Calculated properties

SrCu2O3 in Pmmn, -0.5% uniaxial strain along [001]; optB88-vdW; near-Fermi-level density of states (DOS, window half-width ≈ 0.4 eV): 0.297 states/eV per atom
In$_{4}$NAs$_{3}$ in R3m, (0001) in-plane biaxial strain of -2.4%; PBEsol; volume per atom: 24.0 A^3/atom
GaIn$_{2}$As$_{2}$Sb in P3m1, under uniaxial strain of -1.6% in the [0001] direction; PBEsol; near-Fermi-level density of states (DOS, window half-width ≈ 0.2 eV): 0.067 states/eV per atom; strain energy per atom: 2.028 meV atom⁻¹; uniaxial normal stress (compression negative): -1.423 GPa
Ti$_{2}$PbSnO$_{6}$ in I4mm; r2SCAN; volume per atom: 13.3 A^3/atom
In$_{2}$Y$_{2}$S in R-3m; PBEsol; frequency of the lowest Γ-point optical mode (negative values denote imaginary frequencies): 45.15 cm^-1
Ga$_{5}$P$_{2}$AsBi$_{2}$ in C2; LDA (remark: doubtful: the gap is so narrow that the bands may be crossed or inverted); calculated bandgap energy: 0.02 eV
Ta8AlGaGe2 in P422, -2.4% biaxial strain in the (001) plane; r2SCAN; lattice parameter a: 6.120 Å; lattice constant c: 5.245 Å; crystal density: 14.28 g/cm3; avg. NN distance r$_{NN}$: 2.636 Å; min. Ta–1NN distance: 2.643 Å; d$_{max}$ from Ta to its first coordination shell: 3.274 Å
L12 Cu$_{3}$Pt, under uniaxial strain of +2% in the [110] direction; BLYP (remark: without LO-TO splitting); highest phonon wavenumber at q = 0 (without LO–TO splitting): 214 cm^-1
TaTiSi in I4/mmm; PBEsol+DMFT; largest paramagnetic-state d-shell local moment at long times: 0.219 μB; max. instantaneous d moment: 1.643 μB; quasiparticle mass enhancement: 1.197
ScLaCS in R3m, at the lattice parameters of YScCS; HSE06; calculated direct band gap: 0.764 eV
MnP-type nickel monosilicide; r2SCAN; EPC constant λ: 0.220; electron mean free path λ (300 K): 14.83 nm
VTa3CN3 in P3m1, on the lattice of VW3CN3; vdW-DF2; calculated bandgap energy: 0.00 eV
Al$_{8}$P$_{7}$As in P3m1; PBEsol; reciprocal of the direction-averaged inverse hole effective mass: 0.407 m_0; isotropic shear modulus μ (Hill approximation): 43.17 GPa; Hill Young's modulus E$_{H}$: 110.7 GPa; elastic constant C$_{11}$: 148.8 GPa; elastic constant C$_{12}$: 59.77 GPa
SnHgCu$_{2}$S$_{4}$ in I-42m, under uniaxial strain of -0.8% in the [100] direction; r2SCAN (remark: without LO-TO splitting); highest phonon wavenumber at q = 0 (without LO–TO splitting): 344 cm^-1
barium trisulfide in Aea2, under uniaxial strain of -1.2% in the [010] direction; r2SCAN; total (electronic + ionic) dielectric constant: 9.5
InSc$_{2}$N$_{3}$ in I4/mmm, (001) in-plane biaxial strain of +1.5%; r2SCAN; volume per atom: 12.1 A^3/atom
HfAsBi in P4/nmm; PET-MAD-S 1.6 (machine-learned potential); frequency of the lowest Γ-point optical mode (negative values denote imaginary frequencies): 24.95 cm^-1
BiMgS$_{2}$Br in C2/m; PBEsol; calculated bandgap energy: 2.23 eV
AlGaAsSb in P3m1; PET-MAD-S 1.6 (machine-learned potential); frequency of the lowest Γ-point optical mode (negative values denote imaginary frequencies): 36.71 cm^-1
Ni$_{2}$FeTe$_{4}$ in C2/m, P = 10 GPa; PBEsol; frequency of the lowest Γ-point optical mode (negative values denote imaginary frequencies): 57.60 cm^-1
Ga$_{3}$Fe$_{2}$ in P-3m1; HSEsol; calculated bandgap energy: 0.00 eV
1T-zirconium disulfide; rev-vdW-DF2; volume per atom: 22.4 A^3/atom
fergusonite yttrium tantalate in C2/c; PBEsol; frequency of the lowest Γ-point optical mode (negative values denote imaginary frequencies): 115.4 cm^-1; direction-averaged lattice contribution to the thermal conductivity at 300 K: 5.596 W/mK; mean phonon thermal conductivity κ$_{ph}$ at 300 K, excluding phonon-isotope scattering: 5.598 W/mK
ErBaB$_{2}$O$_{6}$ in R-3; r2SCAN; volume per atom: 13.7 A^3/atom